rev-vdW-DF2 gives AlH2Cp adsorbed on Al-terminated Al3Ta(110) (remark: this method missed its lab check on binding energies) a free energy of adsorption with harmonic vibrational contributions at 200 °C and 10 Pa of -1.09 eV, a free energy of adsorption with harmonic vibrational contributions at 300 °C and 10 Pa of -0.81 eV and a free energy of adsorption with harmonic vibrational contributions at 400 °C and 10 Pa of -0.53 eV. r²SCAN+rVV10//rev-vdW-DF2 gives Si-terminated NbSi2(10-12) slab with adsorbed cyclo[CH2CH2CH2CHCH] (remark: the same calculation in rev-vdW-DF2 missed its lab check on binding energies) a free energy of adsorption with harmonic vibrational contributions at 200 °C and 10 Pa of 0.08 eV, a free energy of adsorption with harmonic vibrational contributions at 300 °C and 10 Pa of 0.36 eV and a free energy of adsorption with harmonic vibrational contributions at 400 °C and 10 Pa of 0.63 eV. RPBE//rev-vdW-DF2 gives adsorbed SiI2 on Si–Ti-terminated C54-TiSi2(131) (lattice constants ordered a < b < c) (remark: the same calculation in rev-vdW-DF2 missed its lab check on binding energies; some starts fell apart, so it may be short-lived) a free energy of adsorption with harmonic vibrational contributions at 200 °C and 10 Pa of -0.79 eV, a free energy of adsorption with harmonic vibrational contributions at 300 °C and 10 Pa of -0.52 eV and a free energy of adsorption with harmonic vibrational contributions at 400 °C and 10 Pa of -0.25 eV. optB88-vdW//rev-vdW-DF2 gives CO adsorbed on the Al-terminated (110) surface of γ-TiAl (remark: the same calculation in rev-vdW-DF2 missed its lab check on binding energies) a free energy of adsorption with harmonic vibrational contributions at 200 °C and 10 Pa of -0.38 eV, a free energy of adsorption with harmonic vibrational contributions at 300 °C and 10 Pa of -0.13 eV and a free energy of adsorption with harmonic vibrational contributions at 400 °C and 10 Pa of 0.11 eV. optB88-vdW//rev-vdW-DF2 gives C2H2 on Si-terminated CoSi2(111) (remark: the same calculation in rev-vdW-DF2 missed its lab check on binding energies) a free energy of adsorption with harmonic vibrational contributions at 200 °C and 10 Pa of -1.08 eV, a free energy of adsorption with harmonic vibrational contributions at 300 °C and 10 Pa of -0.82 eV and a free energy of adsorption with harmonic vibrational contributions at 400 °C and 10 Pa of -0.56 eV. r²SCAN+rVV10//rev-vdW-DF2 gives AlHF2 adsorbed on Al-terminated RuAl(100) (remark: the same calculation in rev-vdW-DF2 missed its lab check on binding energies) a free energy of adsorption with harmonic vibrational contributions at 200 °C and 10 Pa of -1.39 eV, a free energy of adsorption with harmonic vibrational contributions at 300 °C and 10 Pa of -1.12 eV and a free energy of adsorption with harmonic vibrational contributions at 400 °C and 10 Pa of -0.85 eV. optB88-vdW//rev-vdW-DF2 predicts that BCl3 adsorbed on Mo(111) (remark: the same calculation in rev-vdW-DF2 missed its lab check on binding energies) has a free energy of adsorption with harmonic vibrational contributions at 200 °C and 10 Pa of -1.42 eV, a free energy of adsorption with harmonic vibrational contributions at 300 °C and 10 Pa of -1.18 eV and a free energy of adsorption with harmonic vibrational contributions at 400 °C and 10 Pa of -0.94 eV. r²SCAN+rVV10//rev-vdW-DF2 predicts that SiO adsorbed on Si-terminated MnP-type RhSi(011) (axes b < a < c) (remark: the same calculation in rev-vdW-DF2 missed its lab check on binding energies) has a free energy of adsorption with harmonic vibrational contributions at 200 °C and 10 Pa of -2.12 eV, a free energy of adsorption with harmonic vibrational contributions at 300 °C and 10 Pa of -1.86 eV and a free energy of adsorption with harmonic vibrational contributions at 400 °C and 10 Pa of -1.62 eV. optB88-vdW//rev-vdW-DF2 predicts that cyclo[CH(CH(CH3)2)CH2CH2CH(CH3)CH2CH2] adsorbed on Ru(10-11) (remark: the same calculation in rev-vdW-DF2 missed its lab check on binding energies) has a free energy of adsorption with harmonic vibrational contributions at 200 °C and 10 Pa of -0.19 eV, a free energy of adsorption with harmonic vibrational contributions at 300 °C and 10 Pa of 0.07 eV and a free energy of adsorption with harmonic vibrational contributions at 400 °C and 10 Pa of 0.33 eV. optB88-vdW//rev-vdW-DF2 gives Ni(111) with adsorbed SiCl3CH3 (remark: the same calculation in rev-vdW-DF2 missed its lab check on binding energies) a free energy of adsorption with harmonic vibrational contributions at 200 °C and 10 Pa of 0.59 eV, a free energy of adsorption with harmonic vibrational contributions at 300 °C and 10 Pa of 0.83 eV and a free energy of adsorption with harmonic vibrational contributions at 400 °C and 10 Pa of 1.06 eV. rev-vdW-DF2 predicts that RhF6 adsorbed on RhAl(110) exposing both Al and Rh atoms (remark: this method missed its lab check on binding energies; some starts fell apart, so it may be short-lived) has a free energy of adsorption with harmonic vibrational contributions at 200 °C and 10 Pa of -4.24 eV, a free energy of adsorption with harmonic vibrational contributions at 300 °C and 10 Pa of -4.01 eV and a free energy of adsorption with harmonic vibrational contributions at 400 °C and 10 Pa of -3.78 eV. rev-vdW-DF2 gives Ni(iPr-dad)2 adsorbed on Ni-terminated δ-Ni2Si(100) (axes b < a < c) (iPr-dad: 1,4-diisopropyl-1,4-diazabutadiene) (remark: this method missed its lab check on binding energies) a free energy of adsorption with harmonic vibrational contributions at 200 °C and 10 Pa of -0.63 eV, a free energy of adsorption with harmonic vibrational contributions at 300 °C and 10 Pa of -0.30 eV and a free energy of adsorption with harmonic vibrational contributions at 400 °C and 10 Pa of 0.03 eV. rev-vdW-DF2 predicts that C2H2 on Si-terminated TaSi2(10-12) (remark: this method missed its lab check on binding energies) has a free energy of adsorption with harmonic vibrational contributions at 200 °C and 10 Pa of -1.34 eV, a free energy of adsorption with harmonic vibrational contributions at 300 °C and 10 Pa of -1.08 eV and a free energy of adsorption with harmonic vibrational contributions at 400 °C and 10 Pa of -0.82 eV. RPBE//rev-vdW-DF2 gives SiH3Cl adsorbed on CoSi(100) exposing both Co and Si atoms (remark: the same calculation in rev-vdW-DF2 missed its lab check on binding energies) a free energy of adsorption with harmonic vibrational contributions at 200 °C and 10 Pa of 0.50 eV, a free energy of adsorption with harmonic vibrational contributions at 300 °C and 10 Pa of 0.75 eV and a free energy of adsorption with harmonic vibrational contributions at 400 °C and 10 Pa of 1.00 eV. optB88-vdW//rev-vdW-DF2 predicts that Mo(PF3)6 adsorbed on Si-terminated t-MoSi2(112) (remark: the same calculation in rev-vdW-DF2 missed its lab check on binding energies) has a free energy of adsorption with harmonic vibrational contributions at 200 °C and 10 Pa of 0.72 eV, a free energy of adsorption with harmonic vibrational contributions at 300 °C and 10 Pa of 1.01 eV and a free energy of adsorption with harmonic vibrational contributions at 400 °C and 10 Pa of 1.29 eV. r²SCAN+rVV10//rev-vdW-DF2 predicts that the Si-terminated TiSi(210) slab with TiBr3 adsorbed (bulk axes b < c < a) (remark: the same calculation in rev-vdW-DF2 missed its lab check on binding energies) has a free energy of adsorption with harmonic vibrational contributions at 200 °C and 10 Pa of -1.85 eV, a free energy of adsorption with harmonic vibrational contributions at 300 °C and 10 Pa of -1.57 eV and a free energy of adsorption with harmonic vibrational contributions at 400 °C and 10 Pa of -1.29 eV.